Cu1 La5 Mg4 [#123] by r²SCAN => net spin moment 0.03 μB per atom
Cd1 Mn7 O12 [#204] by r2SCAN+U => net spin moment 1.35 μB per atom
Hf2 Ni1 Sb1 [#11] by r²SCAN => net spin moment 0.06 μB per atom
Ru1 Te6 V2 [#15] by r2SCAN+rVV10 => net spin moment 0.00 μB per atom
Co3 Ni1 Y4 [#25] by r²SCAN => net spin moment 0.00 μB per atom
Mg1 Sc1 Y2 [#65] by r²SCAN => net spin moment 0.00 μB per atom
ZrMnGe [P-62m] by r²SCAN => net spin moment 0.96 μB per atom
Ni2PtAu [P4/mmm] by r²SCAN => net spin moment 0.49 μB per atom
C2 Fe14 Ga3 Y2 [#12] by r²SCAN => net spin moment 1.62 μB per atom
Sr2Ni2GeN [Immm] by r²SCAN => net spin moment 0.19 μB per atom
Ag1 Cl4 Cs1 Mn1 [#11] by r2SCAN+U+rVV10 => net spin moment 0.00 μB per atom
Cs1 Cu1 F6 Hg1 [#74] by r²SCAN => net spin moment 0.00 μB per atom
CoRh2Al4 [P4/mmm] by r²SCAN => net spin moment 0.00 μB per atom
Al1 Ga1 Ti1 [#63] by r²SCAN => net spin moment 0.00 μB per atom
Ba1 O6 [#15] by r²SCAN => net spin moment 0.00 μB per atom
O14 Pu3 Rb2 Se2 [#2] by r²SCAN => net spin moment 0.29 μB per atom
Fe1 Ir9 W2 [#123] by r²SCAN => net spin moment 0.00 μB per atom
Tl2NpF6 [Cmcm] by r2SCAN+U => net spin moment 0.33 μB per atom
K3 O6 Pu1 Sr2 [#12] by r²SCAN => net spin moment 0.00 μB per atom
As2 Mn1 Na1 Tc1 [#119] by r²SCAN => net spin moment 0.66 μB per atom
Ba7 O2 Sn3 [#65] by r²SCAN => net spin moment 0.00 μB per atom
Br6 Mn1 Tl1 V1 [#5] by r2SCAN+U+rVV10 => net spin moment 0.78 μB per atom
Br6 Mn1 Sn1 Tl1 [#149] by r2SCAN+U+rVV10 => net spin moment 0.00 μB per atom
ZnFeO(AsO4) [P212121] by r2SCAN+U => net spin moment 0.00 μB per atom
Fe2 O24 P6 Sn1 Ti3 [#1] by r2SCAN+U => net spin moment 0.17 μB per atom
ScMnCo [Imma] by r²SCAN => net spin moment 1.22 μB per atom
Cr1 O10 Si4 [#2] by r2SCAN+U => net spin moment 0.13 μB per atom
Cu1 H2 Ti2 [#139] by r²SCAN => net spin moment 0.00 μB per atom
Mn2 Si5 Ti4 [#72] by r²SCAN => net spin moment 0.00 μB per atom
C₁₀H₆Cl₆CuN₂ [#15] by r2SCAN+rVV10 => net spin moment 0.00 μB per atom
Na2AcOsO6 [P21/c] by r²SCAN => net spin moment 0.10 μB per atom
Co1 O12 P3 Ti1 Zn1 [#161] by r2SCAN+U => net spin moment 0.00 μB per atom